Computed values

- ScGaAlN3 (space group P3m1), -1.5% biaxial strain in the (0001) plane: DSH calculated smallest direct gap 3.440 eV
- YTeBr (space group Pmmn, No. 59), (001) in-plane biaxial strain of +1%: DD-RSH-CAM calculated smallest direct gap 2.799 eV